DFT results

With r²SCAN, we obtain for NaCoIO6 (P312) an electron band mass of 18.00 m0.
Calculations on Tm2Te5 (Cmcm) with r²SCAN+rVV10 yield a density of states at the Fermi level of 0.16 per eV per atom.